Simulation summary

compound; symmetry; system; theory; remark; result; experiment
thallium yttrium sulfide TlY6S4; Cmcm; -; r2SCAN; -; mean atomic volume 24 A^3/atom; -
strontium molybdenum oxide Sr4Mo3O10; I4/mmm; -; r2SCAN; -; "density 5.87 g/cm³; decomposition energy (negative if stable) -1 meV/atom; energy of cohesion 5.77 eV per atom; DOS(EF) 0.17 per eV per atom"; -
La6As5Se; C2/m; -; r2SCAN; -; B0 71 GPa; -
Ba6Pt3Bi intermetallic; P21/m; -; r2SCAN+rVV10; -; computed band gap Eg 0.0 eV; -
fcc Ca; Fm-3m; -; r2SCAN+rVV10; -; "density 1.56 g/cm³; energy of cohesion 2.21 eV per atom; DOS(EF) 1.244 per eV per atom"; density = 1.55 g/cm³ (α, 300 K), cohesive energy = 1.84 eV per atom (fcc, 0 K)
lutetium ruthenium oxide Lu2Ru2O7; Fd-3m; (111) slab; r2SCAN; may be polar; surface energy 1.4 J m-2; -
Ca3La2Ag3BiF18; P3; -; PBE0; -; net spin moment 0.0 Bohr magnetons per atom; -
HfMnCo4 intermetallic; F-43m; (111) slab; r2SCAN; -; F adsorption energy (r2SCAN) -1.734 eV; -